Computed values

TASK gives near-interfacial V_O defect with one N atom added, a-HfO$_{2}$ on a-In$_{3}$GaZn$_{2}$O$_{8}$ (2.9 Å into the amorphous In3GaZn2O8 from interface 1) (remark: one site in one model; the glass itself may hold the carrier; includes a wider rearrangement of the stack; the same calculation in HSE06 missed its lab check) a defect level (+3/+2) above E$_{V}$ of a-In$_{3}$GaZn$_{2}$O$_{8}$ of 0.77 eV.

TASK gives near-interfacial V_O defect with one H atom added, a-Al$_{2}$O$_{3}$ on a-In$_{3}$GaZn$_{2}$O$_{8}$ (5.2 Å into the amorphous Al2O3 from interface 1) (remark: one site in one model; the passivant doesn't stay bonded at the defect; includes a wider rearrangement of the stack; the same calculation in HSE06 missed its lab check) a defect level (+3/+1) above E$_{V}$ of a-In$_{3}$GaZn$_{2}$O$_{8}$ of 1.83 eV.